Computed values

Task: estimate the r2SCAN-D4/SMD//B3LYP-D4 result for the Si-N cleavage reaction in silicon nitride wet etching by aqueous HF2⁻ (model cluster Si(NH2)3-NHSiF3) (3 added explicit waters, c(etchant) = 1 mol/L, along the associative path) (remark: this method missed its lab check).
Answer: reactant-complex free energy at 25 °C, referenced to the free reactants 14.5 kJ/mol, free energy of the Si–F bond-forming transition state TS1 relative to the isolated reactants at 25 °C 37.9 kJ/mol, ΔG(INT1, adduct) at 25 °C relative to separated reactants -39.9 kJ/mol, ΔG(separated reactants → TS2) at 25 °C with 2 H transfers in TS2 26.7 kJ/mol, G(INT2, adduct) − G(separated reactants) at 25 °C 34.3 kJ/mol and Gibbs energy ΔG of the post-reactive complex relative to the reactants at infinite separation (25 °C) -16.1 kJ/mol

Task: estimate the CCSD(T)//ωB97X-D3(BJ) result for the gas-phase electron-impact dissociative ionization e + SO(OH)2 → SO2(OH)⁺ + H + 2e (parent molecule: sulfurous acid) (remark: not checked against measurements).
Answer: reaction threshold energy from thermochemistry at 0 K 13.24 eV

Q: What does ωB97X-D3(BJ) give for the product complex (PC) for the ligand exchange IrF6(g) + AlH3(g) → IrHF5(g) + AlH2F(g) (spin quartet) (remark: a structure keeps a stray imaginary mode)?
A: The d(Al–F) for the bond formed by the reaction is 1.65 Å and the Mayer bond order (MBO) of the Al–F bond created during the reaction is 1.12.

Q: What does LAK on r2SCAN geometries give for a Zn atom (neighbours O at 1.91, 1.92 and 1.98 Å; H at 1.75 Å; nearest metal Zn at 3.09 Å; 1.75 Å from the defect) at interstitial H (charge 0; as H on metal; nearest metals Zn at 1.7 Å, Zn at 1.8 Å, Ga at 3.1 Å, Zn at 3.4 Å and Ga at 3.6 Å) in InGaZnO4 (amorphous, low density, 5.53 g/cm³) (remark: a learned potential made the glass; the structure isn't a minimum in HSE06; the isotropic part lacks core polarization; this form is never the stable one in HSE06)?
A: The a_iso(⁶⁷Zn) is -25.6 MHz, the ⁶⁷Zn hyperfine tensor eigenvalue closest to zero is -8.5 MHz, the intermediate-magnitude principal component of the zinc-67 hyperfine interaction is -28.2 MHz and the largest-magnitude principal value of the ⁶⁷Zn hyperfine tensor is -40.1 MHz.

Q: What does DD-RSH-CAM give for C_i in rutile SnO2 (space group #136) (remark: this charge state isn't settled)?
A: The nearest-neighbor C-O distance (charge state +4) is 1.27 Å and the nearest-neighbor C-O distance (charge state +2) is 1.41 Å.

Task: estimate the a collision-limit estimate on r2SCAN-D4//PBE0-D3(BJ) result for the gas-phase reaction TaF5(thf) → TaF5 + THF (thf: tetrahydrofuran) (remark: not checked against measurements).
Answer: log₁₀ of the upper-bound high-pressure-limit rate coefficient in s⁻¹ at 200 °C 5.5, log₁₀ of the upper-bound high-pressure-limit rate coefficient in s⁻¹ at 300 °C 7.7 and log₁₀ of the upper-bound high-pressure-limit rate coefficient in s⁻¹ at 400 °C 9.3

Task: estimate the harmonic transition-state theory on r2SCAN+rVV10//rev-vdW-DF2 result for CCN* → C2* + N* on the Si-terminated NbSi2(10-12) surface (remark: the same calculation in rev-vdW-DF2 missed its lab check on barriers; the surface itself rearranges).
Answer: log₁₀ of the forward rate constant kf (s⁻¹) at 200 °C 1.2, log₁₀ of the forward rate constant kf (s⁻¹) at 300 °C 3.4, log₁₀ of the forward rate constant kf (s⁻¹) at 400 °C 4.9 and common logarithm of the rate constant of the back reaction in s⁻¹ per site, at 300 °C and unit coverages 1.5

Q: What does rev-vdW-DF2 give for the reaction Ru(dmbd)(CO)3* → Ru(CH3C(CH)C(CH2)CH3)(CO)3* + H* on Ru(0001) precovered with 3.8 NH per nm² (1.59 nm² cell, dmbd: 2,3-dimethylbutadiene) (remark: this method missed its lab check on clean surfaces' barriers; DFT didn't follow the whole path)?
A: The Ea from the adsorbed reactant is 0.60 eV, the apparent activation energy relative to the gas-phase reactant is -2.53 eV and the ΔΔE_TS (covered − clean, each vs. gas phase) is 0.96 eV.

Task: estimate the scalar-relativistic ωB97M-V result for the vanadium–rubidium neutral-atom pair in isolation (lowest-lying state found, measured from the free-atom dissociation limit) (remark: not checked against measurements).
Answer: energy relative to the separated atoms at R = 0.25 Å 8977.7 eV, energy relative to the separated atoms at R = 0.3 Å 5906.4 eV, energy relative to the separated atoms at R = 0.35 Å 4072.3 eV, energy relative to the separated atoms at R = 0.4 Å 2782.9 eV, energy relative to the separated atoms at R = 0.45 Å 1967.6 eV and energy relative to the separated atoms at R = 0.5 Å 1440.2 eV

Task: estimate the DFT-r2SCAN result for Cl diffusion along the Σ3 (111)[1-10] symmetric tilt grain boundary in bcc W (remark: this method missed its lab check).
Answer: relative stability of substitutional Cl (energy above the lowest-energy Cl state there) 0.37 eV and relative energy of the Cl interstitial or interstitialcy, referenced to the most stable Cl state there 0.00 eV

Q: What does rev-vdW-DF2 give for C* on Si-terminated Mo5Si3(110) (* = surface-bound atom)?
A: The sum of net atomic Bader charges over the adsorbate is -1.40 e, the Δφ on adsorption at 1.01 nm² per adsorbate is 0.10 eV and the highest harmonic vibrational frequency of the adsorbate is 601 1/cm.

Task: estimate the LAK on r2SCAN geometries result for Zr-doped SnO2 (P42/mnm, 2.08% of Sn sites substituted, 5.7×10²⁰ cm⁻³) (periodic neutral impurities, r2SCAN lattice of the undoped host, spin-orbit coupling neglected) (remark: not checked against measurements).
Answer: host-band free-carrier count per dopant 0.00